Compound  Case  Theory  Remark  Transition level below conduction band (+1/-1) [eV]  Transition level below conduction band (+1/-1, after any downhill hop at each charge) [eV]
H_i in amorphous InGaZnO4 with a low mass density of 4.75 g/cm³  mean over sites  HSE06 (relaxed in HSE06)  a learned potential made the glass; not checked against measurements; the RPA puts such levels lower in energy; some of its traps are shallow in r2SCAN, and may ionise in a larger cell  -0.25  -0.25